DFT results

ScMoO4F in C2/m, neutral F interstitial, 28-atom cell
functional: HSE06
calculated maximum bandgap in the neighbourhood of the Fermi energy: 3.234 eV
net spin magnetisation per cell: 1 μB
maximum site-projected spin moment: 0.267 μB

ordered Cd₀.₇₅Hg₀.₂₅Te in Pmm2, orthorhombic, neutral vacant tellurium site (next to 3 Cd and 1 Hg), simulation box of 32 atoms
functional: MN12-SX
calculated maximum bandgap in the neighbourhood of the Fermi energy: 1.467 eV
calculated HOMO-LUMO gap: 1.467 eV
expt.: Cd0.75Hg0.25Te (alloy, F-43m): optical gap = 1.03 eV (film, electrodeposited, annealed at 300 C, optical absorption)

lithium niobium oxide Li₂NbO₃ in C2/m, monoclinic, antimony atom occupying a niobium lattice site, 1/6 substitution
functional: HSE06
calculated maximum bandgap in the neighbourhood of the Fermi energy: 2.311 eV
calculated HOMO-LUMO gap: 1.907 eV

RbSb2Se4 in P-1
functional: r2SCAN+D3(BJ)-ATM
calculated maximum bandgap in the neighbourhood of the Fermi energy: 1.255 eV
calculated HOMO-LUMO gap: 1.255 eV

ScAlTiO5 in Cmc21, Cl substituting for O (site 1 of 5), 1 in 30
functional: HLE17
calculated maximum bandgap in the neighbourhood of the Fermi energy: 2.807 eV
calculated HOMO-LUMO gap: 0.525 eV

scandium silver selenide ScAgSe₂ in R3m, rhombohedral
functional: LDA
calculated maximum bandgap in the neighbourhood of the Fermi energy: 0.703 eV
calculated HOMO-LUMO gap: 0.703 eV

cesium potassium magnesium antimonide CsKMg₂Sb₂ in P4mm, tetragonal, neutral vacant cesium site, simulation box of 24 atoms
functional: HSE06
calculated maximum bandgap in the neighbourhood of the Fermi energy: 1.686 eV
calculated HOMO-LUMO gap: 0.000 eV

lithium cobalt tin sulfide Li₂CoSnS₄ in Pc, monoclinic, neutral tin antisite on the lithium site (site 1 of 2), simulation box of 32 atoms
functional: r2SCAN+rVV10
remark: doubtful
calculated maximum bandgap in the neighbourhood of the Fermi energy: 0.257 eV
expt.: undoped Li2CoSnS4 (monoclinic, Pc): band gap = 2.42 eV

sodium cadmium gallium oxide NaCd₂GaO₄ in I4̄2m, tetragonal, neutral oxygen interstitial, simulation box of 40 atoms
functional: DD-RSH-CAM
calculated maximum bandgap in the neighbourhood of the Fermi energy: 3.624 eV
calculated HOMO-LUMO gap: 3.624 eV

lanthanum bismuth telluride LaBiTe in Pnma, orthorhombic, zirconium atom occupying a lanthanum lattice site, 1/8 substitution
functional: HSE06
calculated maximum bandgap in the neighbourhood of the Fermi energy: 0.277 eV
calculated HOMO-LUMO gap: 0.000 eV

LiBaBi intermetallic in P6₃/mmc, hexagonal, tin atom occupying a bismuth lattice site, 1/8 substitution
functional: HSE06
calculated maximum bandgap in the neighbourhood of the Fermi energy: 0.849 eV
calculated HOMO-LUMO gap: 0.000 eV

Pb₆SSe₂Te₃ in P3m1, trigonal, antimony atom occupying a lead lattice site (site 1 of 6), 1/18 substitution
functional: LDA
calculated maximum bandgap in the neighbourhood of the Fermi energy: 0.389 eV
calculated HOMO-LUMO gap: 0.000 eV

calcium vanadium oxide CaV₂O₅ in P2₁/m, monoclinic, barium atom occupying a calcium lattice site, 1/4 substitution
functional: r2SCAN
calculated maximum bandgap in the neighbourhood of the Fermi energy: 2.063 eV
calculated HOMO-LUMO gap: 1.140 eV

BaGe3Se4 in Pm, Te substituting for Se (site 4 of 4), 1 in 16
functional: B3PW91
remark: doubtful: the cells may differ in a second way, such as a distortion that only some of them made, so their differences needn't come from the stated change
calculated maximum bandgap in the neighbourhood of the Fermi energy: 1.528 eV
calculated HOMO-LUMO gap: 1.528 eV

BaTiNiP2 in I-4m2
functional: SOGGA11-X
calculated maximum bandgap in the neighbourhood of the Fermi energy: 1.799 eV
calculated HOMO-LUMO gap: 1.799 eV

rock-salt GaN in Fm-3m, Al substituting for Ga, 12.5% Al
functional: r2SCAN
calculated maximum bandgap in the neighbourhood of the Fermi energy: 1.336 eV
calculated HOMO-LUMO gap: 1.336 eV
expt.: undoped GaN (wurtzite, P63mc): band gap = 3.4 eV (at Γ)